IrMg4Zn2 in R-3m / r2SCAN / volume 18 Å³/atom